Simulation summary

amorphous SiO$_2$ with a surface OH density of 4.1 nm⁻², band of the umbrella of CH3 bonded to O (2 modes per cell) at the reacting site after the step O-H* + O-Hf(OMe)3* → (O)2Hf(OMe)2* + MeOH (earlier: Hf(OMe)4 monomer binds at O-H and loses OMe as MeOH), cell covering 1.5 square nanometres; GGA-PBEsol (remark: such values missed their lab check in r2SCAN+rVV10; one small patch, and a learned potential made the glass; the product may have lower forms); intensity-weighted ⟨ν̃_harm⟩ 1407 1/cm